MoRuAl₄ (Cmmm, No. 65); PBEsol; density of states within about 0.4 eV of the Fermi level: 0.857 states/eV per atom